* single Pt atom adsorbed on Mo(110): r2SCAN+rVV10 distance to the nearest Mo atom (at its lowest site) 2.51 Å, height above the clean surface's outermost atom (at its lowest site) 1.89 Å, Bader charge (at its lowest site) -0.81 e, magnitude of its Hirshfeld spin moment (at its lowest site) 0.00 μB
* a single C adatom on bare β-Mo2N(001): rev-vdW-DF2 distance to the nearest Mo atom (at its lowest site) 2.08 Å, height above the clean surface's outermost atom (at its lowest site) 0.20 Å, Bader charge (at its lowest site) -1.27 e, magnitude of its Hirshfeld spin moment (at its lowest site) 0.00 μB